First-principles data

Si2N2O in Cmc21, N on O's site next to interstitial H, charge +1, spin 1/2, about Cs symmetry, nucleus: N with 3 Si at 1.70 to 1.74 Å, 2.74 Å from the atom with the most spin, mean of 2 alike / HSE06 / a_iso(¹⁴N): 1.66 MHz / dipolar hyperfine coupling T of ¹⁴N (A∥ = A_iso + 2T): 2.83 MHz / ¹⁴N nuclear quadrupole coupling constant: -1.78 MHz / asymmetry parameter η: 0.07 / integrated spin magnetization in the atom's Voronoi volume: 0.048 electrons / l = 0 projected spin population in the atom's PAW sphere: 0.001 electrons
β-silicon nitride, Cr replacing Si (CrSi), charge +1, spin 1/2, about Cs symmetry, nucleus: N with 2 Si at 1.76 to 1.77 Å and 1 Cr at 1.77 Å, 1.77 Å from the atom with the most spin, mean of 3 alike / DD-PBE0 on HSE06 geometries / a_iso(¹⁴N): -9.56 MHz / dipolar hyperfine coupling T of ¹⁴N (A∥ = A_iso + 2T): -3.54 MHz / ¹⁴N nuclear quadrupole coupling constant: -0.53 MHz / integrated spin magnetization in the atom's Voronoi volume: -0.070 electrons
wurtzite aluminum nitride, Mg replacing Al (MgAl), charge 0, spin 1/2, about C3v symmetry, nucleus: N with 4 Al at 1.89 to 1.90 Å, 2.9 Å from the atom with the most spin, mean of 3 alike / r2SCAN on HSE06 geometries (remark: in a test radical the isotropic part was over 25% off the all-electron value) / a_iso(¹⁴N): 3.69 MHz / dipolar hyperfine coupling T of ¹⁴N (A∥ = A_iso + 2T): 3.24 MHz
wurtzite gallium nitride in P63mc, No. 186, N self-interstitial (N_{i}), charge 0, spin 1/2, about Cs symmetry, nucleus: N with 4 Ga at 1.92 to 1.97 Å, 3.77 Å from the atom with the most spin, mean of 2 alike / HSE06 / a_iso(¹⁴N): 5.11 MHz / dipolar hyperfine coupling T of ¹⁴N (A∥ = A_iso + 2T): 1.30 MHz / ¹⁴N nuclear quadrupole coupling constant: -0.71 MHz / asymmetry parameter η: 0.30 / integrated spin magnetization in the atom's Voronoi volume: 0.023 electrons / l = 0 projected spin population in the atom's PAW sphere: 0.002 electrons